{"compound": "PbYCuS3(001) surface", "space_group": "No. 62", "system": "against: CdTe", "method": "band alignment (HSE06, as a correction to r²SCAN+rVV10)", "HSE06 conduction band offset relative to CdTe for the most stable surface [eV]": 2.03, "Ev(CdTe) − Ev (HSE06, lowest-energy facet) [eV]": -1.12, "minimum band offset relative to CdTe (HSE06) [eV]": -1.12}